First-principles data

interstitial H in non-crystalline In-Sn oxide of metal ratio In:Sn = 9:1, O–(2 In, 1 Sn) sites, mean value by r2SCAN (remark: a learned potential made the glass; not checked against measurements) -> ΔE_site relative to the average oxygen site (charge +1) -0.10 eV
hydrogen interstitial (H_i) in a-In-Sn-Zn-O with In:Sn:Zn = 4:1:1, average for O sites with 3 In nearest neighbors by r2SCAN (remark: a learned potential made the glass; not checked against measurements) -> ΔE_site relative to the average oxygen site (charge +1) -0.35 eV